Within PBE0-D3(BJ), the gas-phase reaction Co(iPr-amd)2 → Co(iPr-amd)(CH3) + CH3CH(CH3)NC(CH3)NCHCH3 (iPr-amd: N,N'-diisopropylacetamidinate) (remark: the same calculation in ωB97M-V missed its lab check on main-group barriers; the saddle lies below the separated products) is found to have an activation enthalpy at 298 K (one step) of 209.0 kJ/mol and an activation entropy at 298 K and 1 bar (one step) of -24 J/(mol K).
SrCu2As2 (space group I4/mmm) (r2SCAN structure) was studied in r2SCAN + spin-orbit coupling + Boltzmann transport with a constant mean free path (remark: the same calculation in r2SCAN missed its lab check), where its apparent carrier density from the size of the mean Hall coefficient at 295 K equals 1.68 ×10²² cm⁻³ and its Hall mobility at 295 K per nm of mean free path equals 1.91 cm²/(V s).
Within BEEF-vdW on rescaled rev-vdW-DF2 geometries, atomic H on the Si-terminated Mo3Si(110) surface (1.5 H atoms/nm², most stable site) (remark: the same calculation in rev-vdW-DF2 missed its lab check on pure metals) is found to have an adsorption energy (H taken from gaseous ½ H2, negative if exothermic) of 0.06 eV.
Within r2SCAN-D4//ωB97X-D3(BJ), gaseous Rh(allyl) (name: (allyl)rhodium) (remark: not checked against measurements; more diffuse functions might bind the anion more) is found to have an adiabatic electron affinity of 0.36 eV and an anion vertical detachment energy of 0.34 eV.
the gas-phase reaction Ru(C2H5)Cp(CO) + Si(OOH)(OSiH3)3 → RuH(OOSi(OSiH3)3)(C2H5)Cp(CO) (second reactant: a molecular model of a hydroperoxide; surface modeled: silica) was studied in ωB97X-D3(BJ) (remark: a species has a lower, rearranged form), where its Hirshfeld charge on the Ru in the product equals 0.43 e.
Within r2SCAN+rVV10, the reaction Si* + F* + Ga(NMe2)3(g) → Si(NMe2)* + GaF(NMe2)2(g) at a top Si atom (originally bonded to 3 O and 1 F) on amorphous SiO2 surface with an F coverage of 4.1 nm⁻² (surface unit cell of 1.45 nm²) (remark: not checked against measurements; a state may be metastable; one patch of a glass that a learned potential made) is found to have a reaction energy of the ligand's uptake of 0.02 eV.
Within HISS, extra O atom at an interstitial site near the amorphous HfO2/amorphous InGaZn4O7 interface (z = 4.3 Å into a-HfO2 (z = 0 at interface 1), bonding neighbors: q = +2, 2 Hf + 1 O, and q = -2, 3 Hf) (remark: one site in one model; a metastable level in HSE06; not converged with the cell's size; the same calculation in HSE06 missed its lab check) is found to have a transition level above valence band of amorphous InGaZn4O7 (+2/0) of 1.42 eV and a transition level above valence band of amorphous InGaZn4O7 (-1/-2) of 2.03 eV.
Ti_i diffusion in trigonal W2C (ditungsten carbide) (space group P-31m, #162) was studied in DFT (r2SCAN), where its Bader charge of Ti (in the lowest state) equals 1.18 e, its magnetic moment of Ti (in the lowest state) equals 0.0 μB, its relaxation volume (in the lowest state) equals 13.8 Å³, its shortest Ti-C distance (in the lowest state) equals 2.22 Å and its shortest Ti-W distance (in the lowest state) equals 2.34 Å.
wurtzite Al0.75Sc0.25N containing 16.7 at.% lanthanum relative to total cations ((0001) film, +3% epitaxial strain, one Al28Sc12La8N48 SQS supercell) was studied in r2SCAN+rVV10 (remark: this method missed its lab check), where its electromechanical coupling kt² equals 19.9 %.
The reaction InMe3 → InMe2* + Me* (InMe3 = trimethylindium) on amorphous HfO2 with 6.7×10¹⁴ OH/cm² (1.19 nm² slab cell, gas phase at 10 Pa) was studied in transition-state theory on HSE06-D3(BJ)//r2SCAN+rVV10 (remark: r2SCAN+rVV10 missed its lab check on sticking probabilities; one patch of a glass that a learned potential made; the saddle may be that of another motion; with estimated vibrations), where its log10 of the rate constant of the reaction from the adsorbed state in s⁻¹ (250 °C) equals 8.6.
Within DD-PBE0 + transition-state theory with r2SCAN prefactors, O-vacancy defect in an a-In-Zn-O film composition of In:Zn = 1:3 (atomic) (structure 2, 153 atoms per cell) (remark: a learned potential made the glass; not checked against measurements) is found to have a log10 of the defect's diffusivity in cm²/s (charge +2, at 100 °C) of -20.7, a log10 of the defect's diffusivity in cm²/s (charge +2, at 200 °C) of -16.4, a log10 of the defect's diffusivity in cm²/s (charge +2, at 300 °C) of -13.6 and a log10 of the defect's diffusivity in cm²/s (charge +2, at 400 °C) of -11.7.
Within DFT (r2SCAN), an O atom (bonded to 1 In, 1 Ga and 2 Zn; to 1 In, 1 Ga and 1 Zn without the defect; 2.59 Å from the defect) at an O vacancy holding two H (charge 0; as two H on metals; the missing O was bonded to 2 Ga and 1 Zn; nearest metals Ga at 1.9 Å, Zn at 2.1 Å, Ga at 2.5 Å, Ga at 3.1 Å and Zn at 3.4 Å) in InGaZnO4 in the amorphous state (remark: such values missed their lab check; a learned potential made the glass) is found to have a quadrupole coupling C_Q of ¹⁷O of 3.80 MHz and a field-gradient asymmetry η of 0.10.
HfF4 adsorbed on bare RuO2(110) (coverage 0.85 per nm², intact) was studied in r2SCAN+rVV10 (remark: the slab's magnetism is unchecked; the slab's magnetism is probably much exaggerated), where its net Bader charge on the adsorbate equals 0.01 e, its work function change on adsorption equals 1.23 eV and its magnitude of the adsorbate's Hirshfeld spin moment equals 0.05 μB.
Within DD-PBE0 on HSE06 geometries, a vacancy of Mg next to a vacancy of Mg in MgO (space group Fm-3m) (charge -2, spin 1, about D2h symmetry, nucleus: O with 5 Mg at 2.01 to 2.06 Å, 3.16 Å from the atom with the most spin, mean of 4 alike) is found to have an isotropic ¹⁷O hyperfine coupling a of -1.75 MHz, an axial ¹⁷O hyperfine coupling b (A∥ = a + 2b) of -1.49 MHz, a quadrupole coupling eQVzz/h of ¹⁷O of 1.04 MHz and a net spin on the atom (in its Voronoi cell) of 0.018 electrons.
Within r2SCAN+rVV10, the etch step (*Ge)3GeH + NH3(g) → (*Ge)2GeH(NH2) + *GeH (NH3 breaking the Ge-Ge back bond) on Ge(111) with a single hydrogen atom chemisorbed on each first-layer germanium atom (1.25 nm² supercell) (remark: its k-points omit Γ, so the gap may be too wide) is found to have a highest occupied level of the slab (before the step, relative to vacuum) of -4.69 eV and a lowest unoccupied level of the slab (before the step, relative to vacuum) of -3.21 eV.
Si/Ti-terminated Ti5Si3(0001) with adsorbed Si2Cl6 was studied in optB88-vdW//rev-vdW-DF2 (remark: the same calculation in rev-vdW-DF2 missed its lab check on binding energies; the program warned about an electronic state; some starts fell apart, so it may be short-lived), where its harmonic free energy of adsorption at 10 Pa (200 °C) equals 0.12 eV, its harmonic free energy of adsorption at 10 Pa (300 °C) equals 0.38 eV and its harmonic free energy of adsorption at 10 Pa (400 °C) equals 0.64 eV.